Computed values

r²SCAN run on Sc2MgTiO in P4/mmm finished: nearest-neighbour bond length d(Ti–O) = 2.15 Å, nearest-neighbour bond length d(Sc–O) = 2.21 Å, nearest-neighbour bond length d(Sc–Mg) = 3.09 Å
r²SCAN run on ZnPtNi2 in I-4m2, #119 finished: Ni–Ni nearest-neighbor distance = 2.58 Å, nearest-neighbour bond length d(Ni–Pt) = 2.58 Å, nearest-neighbour bond length d(Ni–Zn) = 2.58 Å
r²SCAN run on Al2MgSc in P4/mmm, #123 finished: nearest-neighbour bond length d(Mg–Al) = 2.97 Å, nearest-neighbour bond length d(Sc–Al) = 2.97 Å
r2SCAN+U+rVV10 run on CrRbCl3 in P-1, #2 finished: nearest-neighbour bond length d(Cr–Cl) = 2.39 Å, nearest-neighbour bond length d(Rb–Cl) = 3.34 Å
r²SCAN run on Pt4Pd3Co in I4/mmm, #139 finished: nearest-neighbour bond length d(Co–Pt) = 2.72 Å, nearest-neighbour bond length d(Pd–Pt) = 2.72 Å, Pd–Pd nearest-neighbor distance = 2.74 Å
r²SCAN run on PdCo3Hf8 in C222, #21 finished: nearest-neighbour bond length d(Hf–Co) = 2.64 Å, nearest-neighbour bond length d(Hf–Pd) = 2.73 Å
r²SCAN run on La5CS4 in I4/m finished: nearest-neighbour bond length d(La–C) = 2.69 Å, nearest-neighbour bond length d(La–S) = 2.91 Å
r²SCAN run on Ni3MgSi6 in R-3m, #166 finished: nearest-neighbour bond length d(Ni–Si) = 2.28 Å, nearest-neighbour bond length d(Mg–Ni) = 2.66 Å
r²SCAN run on Ga3Zr3Hf2 in P63/mcm, #193 finished: nearest-neighbour bond length d(Zr–Ga) = 2.76 Å, nearest-neighbour bond length d(Hf–Ga) = 2.86 Å
r²SCAN run on Zr2Be2Tl in Cmmm finished: Be–Be nearest-neighbor distance = 2.12 Å, nearest-neighbour bond length d(Be–Tl) = 2.57 Å, nearest-neighbour bond length d(Zr–Be) = 2.67 Å
r²SCAN run on CrNi2Pd6 in Fmmm finished: nearest-neighbour bond length d(Ni–Pd) = 2.57 Å, nearest-neighbour bond length d(Cr–Pd) = 2.61 Å
r2SCAN+rVV10 run on PdPmLaSe3 in P21/m, #11 finished: nearest-neighbour bond length d(Pd–Se) = 2.56 Å, nearest-neighbour bond length d(Pm–Se) = 2.83 Å, nearest-neighbour bond length d(La–Se) = 2.99 Å